Calculated properties

## orthorhombic O5TiY2, Zn_i center
r²SCAN, against HSE06's band edges results
donor ionization energy: 1.66 eV
acceptor CTL w.r.t. VBM: 4.56 eV
deepest defect transition level, from the nearer of the VBM and CBM: 1.66 eV

## Sb4Sc5Te (space group I4/m)
r²SCAN+rVV10 results
shear modulus of elasticity: 44 GPa
elastic modulus: 110 GPa

## rock-salt yttrium arsenide
r²SCAN+rVV10 results
theoretical density: 5.56 g/cm3
signed distance to the hull of all other phases (positive above): -294 meV/atom
cohesive energy Ec: 5.53 eV per atom
DOS at EF: 0.08 per eV per atom
expt.: density = 5.59 g/cm³ (cubic), cohesive energy = 1043 kJ/mol, or 5.405 eV per atom (heats of formation)

## (201)-oriented Ca6Cu2Sn7 surface (space group C2/m)
r2SCAN meta-GGA results
CH4 adsorption energy ΔE_ads in the molecular state from r2SCAN: -0.22 eV

## Cu2GeS2Te (space group Imm2)
HSE06 hybrid DFT results
computed smallest valence-to-conduction band separation at the same k-point: 1.27 eV
computed band gap in the presence of spin-orbit coupling: 1.00 eV

## Mn2Ni (space group Pnma)
r²SCAN+rVV10 results
computed Eg: 0.00 eV

## InSiTe3 (space group P-31m)
r2SCAN meta-GGA results
B0: 19 GPa

## Al2CoMn (space group P4/mmm)
r2SCAN meta-GGA results
largest atom-resolved magnetic moment: 2.89 μ_B
net magnetization: 0.60 T
abs(P(EF)): 10 %
FM stabilisation energy against the most favourable competing order: 58 meV per magnetic atom